DFT results

Calculations on a free-standing 0.87 nm thick (111) film of orthorhombic TiSi2 (#70) (shortest axis a, longest axis c, slab of 14 atomic planes terminated by Si on both sides, cut 0.28 Å above the next Si plane, top face carrying an ordered O layer at 4.4 atoms nm⁻², at 300 K with current in the [1-10] direction) with r²SCAN (remark: not checked against measurements; partly reconstructed from the ideal cut; for the clean film: partly reconstructed from the ideal cut) yield a ballistic conductance relative to the clean film along the same crystal direction of 0.866.
Calculations on a free-standing 1.14 nm thick (001) film of tetragonal TaP (#109) (thickness: 8 atomic layers, termination: asymmetric (Ta on top), top-side adsorbate: ordered O at 9 atoms/nm², temperature: 300 K, transport axis: in-plane <100> with the higher conductance) with RPBE on rescaled r2SCAN geometries (remark: not checked against measurements; for the clean film: functionals differ widely on its moments) yield a ballistic conductance relative to the clean film along the same crystal direction of 0.748.